DFT results

[r2SCAN meta-GGA] tetragonal NiCuAl2 in P4/mmm, (110) surface, 4.1 Å thick film: calculated electronic band gap = 0.0 eV
[MEAM (force field)] Ti in Fm-3m, neutral Ti vacancy, 27-atom cell, from the pure elements: E_form = 1.7 eV [measured: Ti (P63/mmc): vacancy formation energy 1.27 eV]